r²SCAN run on VPd2Pt2 [#83], 1 + 1 superlattice finished: density = 14.85 g/cm³, mean distance to the nearest neighbour = 2.710 Å, lattice constant a = 6.170 Å, lattice constant c = 3.842 Å, mean distance from Pt to its 12 nearest neighbours = 2.750 Å, mean distance from Pd to its 12 nearest neighbours = 2.747 Å
PBEsol+DMFT run on TaIrRhZn [#119] finished: computed band gap = 0.00 eV